[DFT (r2SCAN)] PtAg4Zn5 [P4/mmm]: ⟨V_Bader⟩(Pt) = 18.7 Å3, ⟨V_Bader⟩(Ag) = 17.6 Å3, ⟨V_Bader⟩(Zn) = 12.7 Å3